Calculated properties

Task: estimate the DFT-r2SCAN result for VFe2Rh (space group I4/mmm) (remark: doubtful).
Answer: elastic modulus C33 208.8 GPa, elastic modulus C44 67.28 GPa and largest local spin magnetic moment μ_spin 2.908 μ_B